a-InGaZnO4 at a low density of 5.53 g/cm³, O atom (bonded to 3 In and 1 Ga; 3.67 Å from the defect) at an O vacancy holding one H (charge +1; as H on metal; the missing O was bonded to 3 In and 1 Ga; nearest metals Ga at 1.9 Å, In at 2.5 Å, In at 2.5 Å, In at 2.6 Å and Ga at 3.3 Å) | r2SCAN meta-GGA (remark: not checked against measurements; a learned potential made the glass; without the cell's charged background, about 0.2 eV higher per unit of positive charge; with the core hole its sign may differ) | initial-state O 1s binding-energy shift (relative to its element's mean in the defect-free film) 0.01 eV | initial-state O 1s binding-energy shift (relative to the same atom without the defect) 0.10 eV